Crystal  System  Functional  Remark  Length of the shortest adsorbate-to-surface Ru-Ni bond [Å]  Length of the shortest adsorbate-to-surface Ru-Si bond [Å]  Length of the shortest adsorbate-to-surface C-Ni bond [Å]  Length of the shortest adsorbate-to-surface C-Si bond [Å]  Largest change in Ru-C bond length on adsorption [Å]  Largest Δr(C–C) upon adsorption [Å]
Ru(EtCp)2 adsorbed on bare NiSi(010), in the setting Pnma, whose b is the shortest axis  non-dissociative adsorption, θ = 0.44 nm⁻²  r2SCAN+rVV10  partly dissociated, with a bond stretched by over 18%; the thin slab distorts; the surface is metastable, as it has a lower form  2.95  2.34  2.32  1.97  2.275  0.079